Simulation summary

r²SCAN predicts that Pb7SeTe6 (space group C2/m) (remark: doubtful) has a hole effective mass m$_{h}$* harmonically averaged over directions of 0.115 m_0.